Formula & Symmetry & System & Functional & Result \\
\hline
cadmium iron oxide (CdFe$_{2}$O$_{4}$) & I4$_{1}$/amd, no. 141 & -1% biaxial strain in the (001) plane & PBEsol & largest spin moment on one atom 3.609 μB; energy relative to the unstrained cell 0.862 meV/atom; mean in-plane stress, positive in tension -1.113 GPa \\
Ba2CoGaO5 & Ima2 & - & r2SCAN & largest spin moment on one atom 2.700 μB \\
cubic europium(II) titanate & - & - & WC & largest spin moment on one atom 6.858 μB \\
Na$_{2}$Ni$_{2}$O$_{3}$ & P2$_{1}$/c, no. 14 & - & r2SCAN & largest spin moment on one atom 1.550 μB \\